Calculated properties

Formula & Space group & Case & Theory & Remark & Result \\
\hline
V₂Cr₄GeSe & Pmmm, no. 47 & no spin & PBE & - & calculated density 7.72 g/cm^3; cohesive energy 4.30 eV/atom; DOS at E_F 0.72 per eV per atom \\
Li2Ni3RuO8 & C2/m & - & r2SCAN+U & the magnetic order is undecided & largest site-resolved magnetic moment 1.45 μ_B; net magnetization 0.17 T; magnitude of the spin polarisation P at the Fermi energy 11 %; energy of the lowest non-ferromagnetic order relative to the ferromagnetic state -15.3 meV per magnetic atom \\
Bi₂NiCrO₆ & R3, no. 146 & - & r2SCAN+U & - & calculated density 8.67 g/cm^3; energy above the lowest-energy combination of other phases 62 meV atom⁻¹; DOS at E_F 0.25 per eV per atom \\
CsCl-type cesium auride & Pm3̄m, no. 221 & - & PBE0 & - & E_form -0.3 eV/atom \\